Simulation summary

* PdNiZnF6 (space group No. 163), (10-10) surface plane, terminated by ZnF2 (out of ZnNiF4) over NiF2 (out of ZnNiF4) and Pd2F4, from the bulk band edges: HSE06 IP 7.5 eV